First-principles data

With harmonic transition-state theory on r2SCAN+rVV10//rev-vdW-DF2, we obtain for the reaction Ru(cod)(CO)3* → Ru(CO)3* + cod* on Ru(0001) precovered with 7.5 NH per nm² (1.59 nm² cell, cod: 1,5-cyclooctadiene) (remark: the same calculation in rev-vdW-DF2 missed its lab check on clean surfaces' barriers; it may split as it lands; the layer has a lower arrangement that the search missed; only an estimate, as no saddle converged; may be too fast, as any rise to the separated fragments isn't counted) a log10(k$_1$/s⁻¹), forward step, T = 200 °C of -10.4, a log10(k$_1$/s⁻¹), forward step, T = 300 °C of -5.7 and a log10(k$_1$/s⁻¹), forward step, T = 400 °C of -2.5.
With harmonic transition-state theory on RPBE//rev-vdW-DF2, we obtain for the reaction Al(CH3CH(CH2)CH3)3* → Al(CH3CH(CH2)CH3)2* + CH3CH(CH2)CH3* on Al-terminated RuAl(100) precovered with 2.5 (Cp) per nm² (1.61 nm² of surface per periodic cell) (remark: may be too fast, as any rise to the separated fragments isn't counted; the reactant is unbound in this method, so this means little) a log10(k$_1$/s⁻¹), forward step, T = 200 °C of -7.6, a log10(k$_1$/s⁻¹), forward step, T = 300 °C of -4.3 and a log10(k$_1$/s⁻¹), forward step, T = 400 °C of -2.0.
Calculations on surface decomposition of CH$_3$CH$_2$CHC* to CH$_3$CHCHC* + H* on the Al termination of Ni$_2$Al$_3$(10$\bar{1}$1) with harmonic transition-state theory on r2SCAN+rVV10//rev-vdW-DF2 (remark: the same calculation in rev-vdW-DF2 missed its lab check on barriers) yield a log10(k$_1$/s⁻¹), forward step, T = 200 °C of 3.2, a log10(k$_1$/s⁻¹), forward step, T = 300 °C of 4.9, a log10(k$_1$/s⁻¹), forward step, T = 400 °C of 6.1 and a log10 k$_b$ (s⁻¹ per site, unit coverages) at 300 °C of 3.2.
With harmonic transition-state theory on RPBE//rev-vdW-DF2, we obtain for the surface reaction CF$_2$C(O)CHC(CF$_3$)O* → CF$_3$C(O)CHC(CF)O* + F* over θ-CuAl$_2$(101) (Al/Cu termination) (remark: the saddle has no imaginary mode on a rigid slab) a log10(k$_1$/s⁻¹), forward step, T = 200 °C of 6.1, a log10(k$_1$/s⁻¹), forward step, T = 300 °C of 7.0, a log10(k$_1$/s⁻¹), forward step, T = 400 °C of 7.7 and a log10 k$_b$ (s⁻¹ per site, unit coverages) at 300 °C of -11.9.
Calculations on the reaction MoH2(EtCp)2* + H* → MoH2(EtCp)* + EtCpH* on Mo(110) (EtCpH: 1-ethylcyclopentadiene) with harmonic transition-state theory on RPBE//rev-vdW-DF2 (remark: an adsorbate's ring lies on the surface, and has nearly left its metal; a much lower path may exist; only an estimate, as no saddle converged) yield a log10 k$_{fwd}$ (s⁻¹ per site, unit coverages) at 200 °C of -12.8, a log10 k$_{fwd}$ (s⁻¹ per site, unit coverages) at 300 °C of -8.2 and a log10 k$_{fwd}$ (s⁻¹ per site, unit coverages) at 400 °C of -5.0.
With harmonic transition-state theory on r2SCAN+rVV10//rev-vdW-DF2, we obtain for CH$_3$* → CH$_2$* + H* on Ir(100) (remark: the same calculation in rev-vdW-DF2 missed its lab check on barriers) a log10(k$_1$/s⁻¹), forward step, T = 200 °C of 12.3, a log10(k$_1$/s⁻¹), forward step, T = 300 °C of 12.4, a log10(k$_1$/s⁻¹), forward step, T = 400 °C of 12.5 and a log10 k$_b$ (s⁻¹ per site, unit coverages) at 300 °C of 7.9.
With harmonic transition-state theory on RPBE//rev-vdW-DF2, we obtain for the reaction RhCp(CO)* → Rh(CO)* + (Cp)* on Rh(211) (remark: an adsorbate's ring lies on the surface, and has nearly left its metal; the saddle has no imaginary mode on a rigid slab) a log10(k$_1$/s⁻¹), forward step, T = 200 °C of 8.4, a log10(k$_1$/s⁻¹), forward step, T = 300 °C of 9.2 and a log10(k$_1$/s⁻¹), forward step, T = 400 °C of 9.7.
With harmonic transition-state theory on RPBE//rev-vdW-DF2, we obtain for the surface reaction Si$_3$H$_8$* → SiH$_3$SiH$_2$SiH$_2$* + H* over NiSi(111) (Ni/Si termination) at an acac coverage of 1.9 per nm² (1.54 nm² cell, acac: acetylacetonate) (remark: an adsorbed state may be short-lived; the reactant is unbound in this method, so this means little) a log10(k$_1$/s⁻¹), forward step, T = 200 °C of 9.8, a log10(k$_1$/s⁻¹), forward step, T = 300 °C of 10.3 and a log10(k$_1$/s⁻¹), forward step, T = 400 °C of 10.6.
Calculations on the reaction Al(CH3)ClF* → Al(CH3)F* + Cl* on Al-terminated D023-ZrAl3(110) with harmonic transition-state theory on rev-vdW-DF2 (remark: this method missed its lab check on barriers) yield a log10(k$_1$/s⁻¹), forward step, T = 200 °C of 11.4, a log10(k$_1$/s⁻¹), forward step, T = 300 °C of 11.6, a log10(k$_1$/s⁻¹), forward step, T = 400 °C of 11.8, a log10 k$_b$ (s⁻¹ per site, unit coverages) at 300 °C of 11.6 and a log10 of the reaction probability per gas-surface collision at 300 °C of 0.0.
With harmonic transition-state theory on rev-vdW-DF2, we obtain for deligation of acetylacetonate, Al(acac)Cl2* → AlCl2* + acac*, on Al-terminated NiAl(100) (acac: acetylacetonate) (remark: this method missed its lab check on barriers; an adsorbate has partly split; DFT didn't follow the whole path) a log10(k$_1$/s⁻¹), forward step, T = 200 °C of 4.3, a log10(k$_1$/s⁻¹), forward step, T = 300 °C of 6.0 and a log10(k$_1$/s⁻¹), forward step, T = 400 °C of 7.1.